First-principles data

formula & space group & system & method & remark & result \\
\hline
Mo3VS7Se & P3m1, trigonal & -0.5% isotropic strain within the (0001) plane & rev-vdW-DF2 & - & density of states within about 0.4 eV of the Fermi level 0.185 states/eV per atom; spin polarisation near the Fermi level -14.32 %; largest spin moment on one atom 0.665 μB; energy relative to the unstrained cell 0.789 meV/atom; mean in-plane stress, positive in tension -1.285 GPa \\
NbMo3Se8 & Pmm2, orthorhombic & -0.75% isotropic strain within the (001) plane & PBE+D3(BJ) & doubtful & density of states within about 0.4 eV of the Fermi level 0.277 states/eV per atom \\
Zr3Mo2VN6 & P3m1, trigonal & - & GGA-PBEsol & - & density of states within about 0.4 eV of the Fermi level 0.464 states/eV per atom; spin polarisation near the Fermi level 0.56 %; largest spin moment on one atom 0.199 μB \\
Mo7RuN8 & P-3m1, trigonal & -1.5% isotropic strain within the (0001) plane & GGA-PBEsol & - & density of states within about 0.4 eV of the Fermi level 0.461 states/eV per atom; energy relative to the unstrained cell 10.82 meV/atom; mean in-plane stress, positive in tension -11.61 GPa \\
Ir2RuPtSi8 & Pmm2, orthorhombic & - & GGA-PBEsol & - & density of states within about 0.4 eV of the Fermi level 0.380 states/eV per atom \\
ZrMo2N3 & P6_322, hexagonal & - & r²SCAN & - & density of states within about 0.4 eV of the Fermi level 0.394 states/eV per atom \\
Zr3Ti2Ge3 & P63/mcm & - & GGA-PBEsol & - & density of states within about 0.4 eV of the Fermi level 0.595 states/eV per atom \\
InVTe4 & P-6m2, hexagonal & AFM stacking of FM (0001) layers & PBE+D3(BJ) & - & density of states within about 0.4 eV of the Fermi level 0.705 states/eV per atom; largest spin moment on one atom 0.876 μB; energy relative to the ferromagnetic start 50.65 meV per V atom \\